Computed values

crystal, system, theory, remark, thermodynamic threshold energy at 0 K [eV]
the gas-phase dissociative ionization e⁻ + CH2FCF2 → CF2 + CH2F⁺ + 2 e⁻, "parent molecule: 1,1,2-trifluoroethyl radical", CCSD(T)//ωB97X-D3(BJ), not checked against measurements, 11.33